Computed values

## Mg2CoSe3 (magnesium cobalt selenide) (P-3m1, trigonal)
r2SCAN+rVV10 results
mass per unit volume: 5.10 g/cm3
formation energy with respect to competing phases: 34 meV per atom
cohesive energy: 3.84 eV per atom
DOS(EF): 0.15 per eV per atom

## CaY2Ag2O5 (calcium yttrium silver oxide) (P21/c, monoclinic)
r2SCAN results
average volume per atom: 16.0 A^3/atom